{"compound": "amorphous In-Ga-Zn oxide (In:Ga:Zn = 1:1:4)", "system": "O atom (bonded to 2 In, 1 Ga and 1 Zn; 3.72 Å from the defect) at interstitial H (charge +1; as a hydroxyl; nearest metals Zn at 2.3 Å, Ga at 2.5 Å, Zn at 2.5 Å, In at 2.6 Å and Zn at 2.9 Å)", "method": "HSE06 on r²SCAN geometries", "remark": "such values missed their lab check; a learned potential made the glass; includes a lasting rearrangement of the glass; the sign means little, as η is near 1", "electric quadrupole coupling constant C_Q of the O-17 nucleus [MHz]": -2.37}
{"compound": "amorphous InGaZnO4 (cooled at 270 K/ps)", "system": "O atom (bonded to 1 In, 1 Ga and 2 Zn; 2.97 Å from the defect) at an O vacancy holding two H (charge 0; as two H on metals; the missing O was bonded to 1 In, 1 Ga and 2 Zn; nearest metals Ga at 1.9 Å, Zn at 2.1 Å, Zn at 3.1 Å, In at 3.3 Å and In at 3.4 Å)", "method": "LAK on r²SCAN geometries", "remark": "such values missed their lab check; a learned potential made the glass; includes a lasting rearrangement of the glass; the sign means little, as η is near 1", "electric quadrupole coupling constant C_Q of the O-17 nucleus [MHz]": 3.50}